Within r2SCAN+rVV10 on rescaled r2SCAN geometries, He migration by the interstitial mechanism in ZrSi2 (space group Cmcm) (remark: not checked against measurements; reaching this path from the most stable site may cost more) is found to have a migration energy Em within the (010) plane excluding ZPE of 1.51 eV and an Em in the (010) plane (incl. r2SCAN ZPE) of 1.46 eV.